Computed values

r2SCAN gives Mn2VCr3W2O16 (space group Imm2) (remark: not the ground state) a magnetization M of 0.71 Bohr magnetons per atom. r2SCAN predicts that Fe6BSiGe (space group P-6) has a magnetization M of 1.51 Bohr magnetons per atom. r2SCAN gives the ZrTaCoSi2 (100) surface (space group I-4m2) (3.8 Å slab) a magnetization M of 0.25 Bohr magnetons per atom. HSE06 gives the MnGaB (110) surface (space group Cmmm) (11.1 Å slab) a magnetization M of 0.88 Bohr magnetons per atom. HSE06 gives CoPtPdNi (space group I-4m2) a magnetization M of 1.02 Bohr magnetons per atom. HSE06 gives the VInF3 (010) surface (space group C2/m) (8.0 Å slab) a magnetization M of 0.50 Bohr magnetons per atom. PBEsol predicts that the L21 DyAg2In (110) surface (4.9 Å slab) has a magnetization M of 1.15 Bohr magnetons per atom. mBEEF predicts that a 2D sheet of Nb3ReSe8 (space group Cm) (number of layers: 1) has a magnetization M of 0.00 Bohr magnetons per atom. mBEEF gives FeIr3Ga2 (space group P4/mmm) a magnetization M of 0.71 Bohr magnetons per atom. PBEsol gives the MnIr4 (110) surface (space group I4/m) (8.5 Å slab) (remark: not the ground state) a magnetization M of 0.56 Bohr magnetons per atom. PBEsol gives the MnNiSn (110) surface (space group F-43m) (6.1 Å slab) a magnetization M of 1.38 Bohr magnetons per atom. HSE06 gives KNaSmNbO5 (space group P4/nmm) a magnetization M of 0.56 Bohr magnetons per atom. r2SCAN predicts that the FeCo3Pd2 (10-10) surface (space group P-3m1) (9.1 Å slab) has a magnetization M of 1.56 Bohr magnetons per atom. HSE12s gives the CsSmS2 (11-20) surface (space group R-3m) (4.2 Å slab) a magnetization M of 1.25 Bohr magnetons per atom. HISS predicts that Lu4Sc2IrO12 (space group P1) has a magnetization M of 0.16 Bohr magnetons per atom. mBEEF gives the HfFeGe (100) surface (space group I4/mmm) (5.6 Å slab) a magnetization M of 0.42 Bohr magnetons per atom. PBEsol predicts that Fe2Pt3 (space group Fdd2) has a magnetization M of 1.42 Bohr magnetons per atom. PBEsol gives Fe6ZrGe4 (space group R-3m) (remark: not the ground state) a magnetization M of 0.93 Bohr magnetons per atom. LDA gives PbFCl-type NdSF a magnetization M of 1.00 Bohr magnetons per atom. r2SCAN predicts that NiI3 (space group P321) has a magnetization M of 0.27 Bohr magnetons per atom. PBEsol gives the Sc4TiIn5 (101) surface (space group P4/mmm) (9.3 Å slab) (remark: doubtful: two programs disagree under PBEsol) a magnetization M of 0.00 Bohr magnetons per atom. HSE06 predicts that the CaCo4In6 (001) surface (space group I-42m) (14.3 Å slab) has a magnetization M of 0.70 Bohr magnetons per atom. optPBE-vdW gives the (11-20) surface of Co3PtPd (space group R3m) (5.3 Å film) a magnetization M of 1.23 Bohr magnetons per atom. HSE06 predicts that the (11-20) surface of RbMnVCl6 (space group P312) (6.3 Å film) has a magnetization M of 0.78 Bohr magnetons per atom. HSE06 predicts that the orthorhombic BiMnO3 (001) surface (8.1 Å slab) has a magnetization M of 0.80 Bohr magnetons per atom. HSE06 gives FeCoPt4Ni4 (space group P4mm) a magnetization M of 1.07 Bohr magnetons per atom. WC gives the (110) surface of Y2CoAl (space group P4/mmm) (7.2 Å film) a magnetization M of 0.10 Bohr magnetons per atom. SCAN predicts that MnCu3N (space group Pm-3m) has a magnetization M of 0.89 Bohr magnetons per atom. BLYP predicts that Co3Si (space group Cmcm) has a magnetization M of 0.71 Bohr magnetons per atom. PBEsol gives the V2Ni3 (100) surface (space group Cmcm) (12.6 Å slab) a magnetization M of 0.42 Bohr magnetons per atom. GAM gives CaCu3Si2Ge2O12 (space group C2/m) a magnetization M of 0.15 Bohr magnetons per atom. PBEsol+SOC predicts that the (111) surface of Fe3Sn (space group Pm-3m) (4.3 Å film) has a magnetization M of 1.80 Bohr magnetons per atom.